- Nb2MoCN2 in P3m1, Pb_Nb (next to 3 C and 3 N), 1 of 8 replaced: AM05 (remark: doubtful: it includes the strain energy of another functional's geometry) substitution energy 6.29 eV
- Ti3TaNb3C7 in R3m, Cl_C (site 5 of 7), x_Cl = 14.3%: DFT-r2SCAN density of states within about 0.4 eV of the Fermi level 0.367 states/eV per atom
- MgHgZnSe3 in P3m1, Hg_Se (q = 0) (next to 1 Mg and 3 Zn), vs. pure elements, 24 atoms/cell: SevenNet-l3i5+D3(BJ) (machine-learned potential) formation energy 2.63 eV
- delafossite CuInO2 in R-3m, Ir substituting for Cu, 1 in 13: DD-r2SCANH calculated widest gap near the Fermi level 1.648 eV, calculated gap between filled and empty levels 1.648 eV, net spin moment of the cell 2 μB, largest spin moment on one atom 1.655 μB
- ordered In0.125Ga0.625Al0.25As in R3m, Si_Al (site 1 of 2), 1 of 6 replaced: PET-OMat-S (machine-learned potential) substitution energy 1.36 eV
- BaThSb2 in R-3m, (11-20) face, 11.5 Å slab: DFT-r2SCAN mean distance to the nearest neighbour 3.199 Å, distance between the film's outermost nuclei 9.461 Å, shortest distance between two atoms 3.057 Å
- Cr3Si-type Mo3Pt, As_Pt, 1 of 8 replaced: DFT-PBEsol substitution energy -0.02 eV
- Ta2W2VC5 in I4/mmm, Va_W (q = 0), supercell of 50 atoms: DFT-PBEsol density of states within about 0.4 eV of the Fermi level 0.419 states/eV per atom, spin polarisation near the Fermi level 1.37 %, net spin moment of the cell 0.406 μB, largest spin moment on one atom 0.260 μB
- Sr2Mn2SnO8 in C2/m, (110) face, 15.5 Å slab: DFT-HSE06 surface energy 0.80 J/m²
- Ca3Pt4Ga2 in C2/m, (010) surface, 8.5 Å film: DFT-PBEsol work function 3.80 eV
- AuSnAs, film, in (11-20) orientation,, thickness t ≈ 8 Å (ordered-cell indices), Hg substitution at the outermost Au sites: DFT-r2SCAN density of states within about 0.2 eV of the Fermi level 0.365 states/eV per atom
- Fr2NaFeCl6 in Fm-3m, (110) surface, 7.3 Å film: DFT-PBEsol surface energy 0.19 J/m²
- Ru2CoCuAl2 in P4/mmm, (110) face, 8.2 Å slab: SG4 density of states within about 0.2 eV of the Fermi level 1.050 states/eV per atom
- BaPt4B4 in I4/m: DFT-HSE06 density of states within about 0.4 eV of the Fermi level 0.174 states/eV per atom
- CdHg5Te6 in P1, v_Te (q = 0) (site 1 of 6), vs. pure elements, 24 atoms/cell: rVV10 (remark: doubtful: it includes the strain energy of another functional's geometry) formation energy 0.83 eV
- CaMgAu4In2 in R-3m, (11-20) face, 4.8 Å slab: DFT-PBEsol surface energy 0.77 J/m²
- Zr2Sn in P4/nmm, (100) face, 10.2 Å slab: DFT-PBEsol calculated band gap 0.00 eV
- Au8Al in I4/mmm: DFT-HSE06 density of states within about 0.4 eV of the Fermi level 0.266 states/eV per atom
- Co2Pt3Ni in P4/mmm, Fe_Co (site 1 of 3), x_Fe = 25%: LAK density of states within about 0.4 eV of the Fermi level 0.786 states/eV per atom, spin polarisation near the Fermi level -65.84 %, net spin moment of the cell 13.76 μB, largest spin moment on one atom 3.326 μB
- ScHfPd6 in P63/mmc, Y_Sc, 1 of 4 replaced: DFT-PBEsol density of states within about 0.4 eV of the Fermi level 0.505 states/eV per atom
- Pt4Cu in I4/m, (100) face, 9.1 Å slab: MS-B86bl (remark: doubtful: it includes the strain energy of another functional's geometry) surface energy 2.40 J/m²
- MnCr2S4 in P-1, Mn_i (q = 0), supercell of 28 atoms: v2-sregTM net spin moment of the cell 2.978 μB, largest spin moment on one atom 3.910 μB
- CdGaSbSe in R3m: HISS+SOC calculated band gap 0.98 eV
- Sn4As3S in Cmmm: DFT-r2SCAN lattice constant a 8.098 Å, lattice constant b 11.55 Å, lattice constant c 4.073 Å
- Hf6Sn2Ge, film, in (10-10) orientation,, ca. 13 Å thick, in the ordered crystal's own setting: DFT-r2SCAN work function 4.03 eV
- Zn3Al2Te6 in R3: DFT-r2SCAN volume 30.4 Å³ per atom
- Mg3PtAl3Ge2 in P-62m: PET-OMAD-S (machine-learned potential) volume 17.4 Å³ per atom
- IOF3 in P212121, Sn substituting for I, 25% Sn: r2SCAN+rVV10 net spin moment of the cell 1 μB, largest spin moment on one atom 0.210 μB
- ordered YTe0.5Se0.5 in P4mm, Se_Te (q = 0), supercell of 32 atoms: DFT-r2SCAN mean outward shift of the defect site's first shell of neighbours -0.113 Å, largest shift of a host atom 0.141 Å
- In3Ga3WO12 in R3: DFT-HSE06 calculated widest gap near the Fermi level 3.841 eV, calculated gap between filled and empty levels 3.841 eV
- HfTe2 in P63mc, Te_i (q = 0), supercell of 24 atoms: rVV10 density of states within about 0.4 eV of the Fermi level 0.406 states/eV per atom
- GdAu2Si2 in I4/mmm, (100) surface, 8.5 Å film: DFT-PBEsol mean distance to the nearest neighbour 2.550 Å, distance between the film's outermost nuclei 6.596 Å, shortest distance between two atoms 2.319 Å